Simulation summary

| crystal | system | functional | remark | C_Q(⁷¹Ga) [MHz] |
|---|---|---|---|---|
| InGaZnO₄ (amorphous, quench rate = 270 K/ps) | Ga atom (bonded to 4 O; 3.82 Å from the defect) at an O vacancy (charge +2; the missing O was bonded to 2 In and 1 Ga; nearest metals In at 2.6 Å, In at 2.6 Å, Zn at 2.8 Å, In at 2.9 Å and Ga at 3.1 Å) | HSE06 on r2SCAN geometries | such values missed their lab check; a learned potential made the glass | 18.9 |